- C6H8AuN3 in C2/m: r2SCAN+rVV10 shifted to the HSE06 gap calculated optical absorption onset relative to Eg 0.00 eV, direct optical absorption onset E_onset at 10 μm⁻¹ 2.51 eV, direct optical absorption coefficient α at λ = 589 nm 0.00 per μm, photovoltaic efficiency limit of a 0.5 μm film from direct optical transitions 14.1 %
- SrNi4B in P6/mmm: r2SCAN reflectivity for light of wavelength 450 nm 51 %, reflectivity for light of wavelength 550 nm 54 %, reflectivity for light of wavelength 633 nm 55 %, reflectivity for light of wavelength 650 nm 56 %
- Co5Mn in P-62m: r2SCAN ⟨V_Bader⟩(Mn) 10.4 Å^3, ⟨V_Bader⟩(Co) 11.4 Å^3
- Eu2P3N7 in P-42_1m: r2SCAN plasma energy ħω_p 0.49 eV, rms Fermi velocity ⟨v_F²⟩^(1/2) 0.98 ×10⁵ m/s, figure of merit ρ0λ 231 ×10⁻¹⁶ Ω m², lowest plasma frequency ωp 0.44 eV, highest plasma frequency ωp in any direction 0.58 eV, figure of merit ρλ along the optimal transport axis 190 ×10⁻¹⁶ Ω m²
- Pt3Fe2W in P4/mmm: r2SCAN electronic DOS at the Fermi energy 0.47 per eV per atom
- Rh2Ni5 in C2/c: r2SCAN E_f 0.03 eV/atom
- VTi6Te2 in P-62m: r2SCAN interband ε2 at 3 eV 18, interband ε2 at 5 eV 8.0
- Np3TlRb4Se8 in R-3m: r2SCAN+rVV10 dNN(Np–Se) 2.89 Å, dNN(Tl–Se) 3.07 Å, dNN(Rb–Se) 3.34 Å